When Mg2Zn3O5 in Imm2 (-0.75% biaxial strain in the (001) plane) is calculated with PBEsol, the effective mass of electrons is 0.24 m₀.